Computed values

A Ga atom (bonded to 4 O; 3.70 Å from the defect) at an O vacancy holding one H (charge +1; as H on metal; the missing O was bonded to 2 Ga and 2 Zn; nearest metals Ga at 2.2 Å, Zn at 2.4 Å, Ga at 2.4 Å, Zn at 2.6 Å and Ga at 3.5 Å) in non-crystalline Ga-Zn oxide of metal composition Ga:Zn = 2:1 was studied in HSE06 on r²SCAN geometries (remark: such values missed their lab check; a learned potential made the glass; the sign means little, as η is near 1), where its ⁷¹Ga NMR quadrupolar coupling parameter C_Q equals 14.3 MHz.

Within LAK on r²SCAN geometries, a Ga atom (bonded to 4 O; 2.57 Å from the defect) at interstitial H (charge -1; as a hydroxyl; nearest metals Ga at 2.6 Å, Ga at 2.6 Å, Ga at 2.8 Å, Ga at 2.8 Å and In at 3.0 Å) in non-crystalline In-Ga oxide of metal composition In:Ga = 1:5 (remark: such values missed their lab check; a learned potential made the glass; the structure isn't a minimum in HSE06; metals trap two of the electrons, and in HSE06 such forms are almost never as stable as charge +1; includes a lasting rearrangement of the glass) is found to have a ⁷¹Ga NMR quadrupolar coupling parameter C_Q of 16.1 MHz.